We ran r²SCAN+D3(BJ) on NaTlO (sodium thallium oxide) (R-3m, rhombohedral) and found that its volume per atom is 18.3 Å³/atom.
We ran HSE on CaMgTl2I6 (Pm) and found that its calculated bandgap energy is 3.48 eV.
We ran DD-RSH-CAM on Li2TiF6 (P-31m) and found that its calculated bandgap energy is 11.00 eV.
When TiMoSi4C6 (Pmm2) is calculated with r²SCAN-L, the electronic density of states near the Fermi level (within about 0.4 eV) is 0.250 states/eV per atom.
We ran SG4 on ordered Cd0.4Hg0.6Te (R3m, rhombohedral) and found that its volume per atom is 34.4 Å³/atom.
When Ba2FeH6 (Fm-3m) is calculated with revTPSS, the hole effective mass m_h* harmonically averaged over directions is 7.399 m₀.
We ran GGA-PBEsol on V6GaSb (Pm-3) (on the lattice of V6SnSb) and found that its electronic density of states near the Fermi level (within about 0.2 eV) is 1.685 states/eV per atom.
When intermetallic ZrTi3Ag2Cu2 (I4mm, tetragonal) is calculated with GGA-PBEsol, the volume per atom is 15.9 Å³/atom.